{"compound": "IrO(CH2CHCHCH2)/Ir(111) adsorption system", "method": "rev-vdW-DF2", "total net Bader charge summed over the adsorbate atoms [e]": -0.35, "ΔWF on adsorption, 1.03 nm² per adsorbate [eV]": -0.99, "top harmonic vibrational frequency of the adsorbed species [1/cm]": 3031}
{"compound": "acetone adsorbed on fluorinated α-Al2O3(0001), with 15.3 bridging F per nm²", "system": "coverage 0.73 per nm², intact", "method": "r2SCAN+rVV10", "q_ads (Bader, net) [e]": 0.02, "E_vac(after adsorption) − E_vac(before adsorption) [eV]": -0.24}
{"compound": "Si2Cl6 adsorbed on bare rutile TiO2(110)", "system": "coverage 0.87 per nm², intact", "method": "r2SCAN+rVV10", "remark": "at best metastable, as a reacted form is lower in r2SCAN+rVV10; some Bader basins are ill defined", "q_ads (Bader, net) [e]": 0.05}
{"compound": "surface-bound C2 on IrSi (011) in the b < a < c axis setting, Si-terminated", "method": "rev-vdW-DF2", "total net Bader charge summed over the adsorbate atoms [e]": -1.11, "ΔWF on adsorption, 1.57 nm² per adsorbate [eV]": 0.14, "top harmonic vibrational frequency of the adsorbed species [1/cm]": 1707}
{"compound": "surface-bound Co(c-C(CHCH3)CHCHCHCH) on Co (0001)", "method": "rev-vdW-DF2", "total net Bader charge summed over the adsorbate atoms [e]": -0.47, "ΔWF on adsorption, 0.85 nm² per adsorbate [eV]": -1.33, "top harmonic vibrational frequency of the adsorbed species [1/cm]": 3086}
{"compound": "Cp adsorbed on Ru(0001)", "method": "rev-vdW-DF2", "total net Bader charge summed over the adsorbate atoms [e]": -0.32, "ΔWF on adsorption, 1.02 nm² per adsorbate [eV]": -0.83, "top harmonic vibrational frequency of the adsorbed species [1/cm]": 3100}
{"compound": "EtOH adsorbed on hydroxylated bixbyite Y2O3(111), with 3.1 bridging OH per nm²", "system": "coverage 0.52 per nm², intact", "method": "r2SCAN+rVV10", "remark": "at best metastable, as a reacted form is lower in r2SCAN+rVV10; a bond of the surface opens", "q_ads (Bader, net) [e]": -0.06, "E_vac(after adsorption) − E_vac(before adsorption) [eV]": -0.05}
{"compound": "adsorbed SiCl2CH3 on the Si-terminated (011) surface of MnP-type RhSi (axis convention b < a < c)", "method": "rev-vdW-DF2", "remark": "some starts fell apart, so it may be short-lived", "total net Bader charge summed over the adsorbate atoms [e]": -0.11, "ΔWF on adsorption, 1.58 nm² per adsorbate [eV]": -0.09, "top harmonic vibrational frequency of the adsorbed species [1/cm]": 3033}
{"compound": "WF6 adsorbed on a freestanding MoS2 monolayer with one S vacancy per 16 top-layer S sites", "system": "coverage 0.72 per nm², intact", "method": "r2SCAN+rVV10", "q_ads (Bader, net) [e]": -0.05, "E_vac(after adsorption) − E_vac(before adsorption) [eV]": -0.02}
{"compound": "CHC(O)O/Cu(111) adsorption system", "method": "rev-vdW-DF2", "total net Bader charge summed over the adsorbate atoms [e]": -1.13, "ΔWF on adsorption, 0.9 nm² per adsorbate [eV]": 0.91, "top harmonic vibrational frequency of the adsorbed species [1/cm]": 2926}
{"compound": "OH adsorbed on the fluorinated wurtzite ZnO(10-10) surface with a surface F density of 11.9 nm⁻²", "system": "coverage 0.75 per nm², intact", "method": "r2SCAN+rVV10", "remark": "the gap nearly closes, so it's sensitive to the cell and method; the surface is metastable, as it has a lower form; a bond of the surface opens", "q_ads (Bader, net) [e]": -0.65, "E_vac(after adsorption) − E_vac(before adsorption) [eV]": -0.28, "magnitude of the net Hirshfeld spin moment on the adsorbate [μB]": 0.00}
{"compound": "GaEt3 adsorbed on bare bixbyite In2O3(111)", "system": "coverage 0.56 per nm², intact", "method": "r2SCAN+rVV10", "q_ads (Bader, net) [e]": 0.00, "E_vac(after adsorption) − E_vac(before adsorption) [eV]": -0.14}
{"compound": "Ru(EtCp)2 adsorbed on fluorinated β-Ga2O3(010), with 2.9 terminal F and 8.7 bridging F per nm²", "system": "coverage 0.73 per nm², intact", "method": "r2SCAN+rVV10", "remark": "the surface is metastable, as it has a lower form; a bond of the surface opens", "q_ads (Bader, net) [e]": 0.71, "E_vac(after adsorption) − E_vac(before adsorption) [eV]": -1.88}
{"compound": "HCl adsorbed on hydroxylated monoclinic HfO2(-111), with 2.3 terminal OH, 2.3 bridging OH and 2.3 H2O per nm²", "system": "coverage 0.76 per nm², intact", "method": "r2SCAN+rVV10", "remark": "at best metastable, as a reacted form is lower in r2SCAN+rVV10", "q_ads (Bader, net) [e]": -0.04, "E_vac(after adsorption) − E_vac(before adsorption) [eV]": 0.17}
{"compound": "trimethylgallium, Ga(CH3)3, on bare Mo(110)", "system": "coverage 0.89 per nm², intact", "method": "r2SCAN+rVV10", "remark": "at best metastable, as a reacted form is lower in r2SCAN+rVV10", "q_ads (Bader, net) [e]": -0.53, "ΔΦ [eV]": -0.66}
{"compound": "PH3 adsorbed on H-terminated Si(110), with one H on each top Si atom", "system": "coverage 0.80 per nm², intact", "method": "r2SCAN+rVV10", "q_ads (Bader, net) [e]": 0.00, "E_vac(after adsorption) − E_vac(before adsorption) [eV]": -0.13}